{"formula": "Hf2Mo2C3", "sg": "C2/m", "xc": "r²SCAN", "shear modulus [GPa]": 131, "Young's modulus [GPa]": 328}
{"formula": "benitoite-type BaO9Si4", "xc": "r²SCAN", "shear modulus [GPa]": 82, "Young's modulus [GPa]": 207}
{"formula": "CuPd6Te", "sg": "Fm-3m, #225", "xc": "r²SCAN", "shear modulus [GPa]": 28, "Young's modulus [GPa]": 78}
{"formula": "In3Sc7", "sg": "Immm, #71", "xc": "GGA-PBEsol", "shear modulus [GPa]": 38, "Young's modulus [GPa]": 96}